First-principles data

compound, case, method, result
[ScBr(H2O)5]2+ in water, "oct., spin mult. 1", ωB97M-V/SMD//B3LYP-D4 with no outer waters, IAO-derived charge on the scandium atom 1.36 e; Knizia IAO charge on the ligated Br atom -0.47 e; mean net charge per inner-sphere water molecule in the intrinsic atomic orbital basis 0.22 e; IAO charge on the most positive H 0.453 e
aqueous [Sc(C2H4NO2)(OH)(H2O)4]⁺, "pentagonal bipyramidal, singlet, ligand bound by 1 amine N and 1 carboxyl O; ligand, in any protonation state: glycinate", ωB97M-V/SMD//B3LYP-D4 with no outer waters, IAO-derived charge on the scandium atom 1.37 e; glycinate ligand IAO charge -0.51 e; mean net charge per inner-sphere water molecule in the intrinsic atomic orbital basis 0.16 e; IAO charge on the hydroxide ligand -0.50 e; IAO charge on the most positive H 0.437 e